Computed values

Boltzmann equation in PET-MAD, on a structure that the potential relaxed and DFT didn't, with S's mass set to 79 run on Mg13Se7S6 in No. 148, temperature: 300, mass of: S, mass: 79.0 finished: four-phonon scattering fraction for heat-carrying phonons at 300 K (BTE, MLIP, one element's mass changed) = 9.5 %, mean free path above which phonons carry half of the heat at 300 K (Boltzmann transport equation, machine-learned potential, altered mass for one element) = 18.2 nm, κ_lat(300 K) along the a axis from the BTE with MLIP force constants and mass substitution on one element = 3.51 W/(m K), κ_ph,b (300 K, BTE with an ML potential, modified mass for one atomic species) = 3.51 W/(m K), MLIP-based κ_ph parallel to c at 300 K from the Peierls–Boltzmann equation, with one element assigned a different atomic mass = 4.19 W/(m K)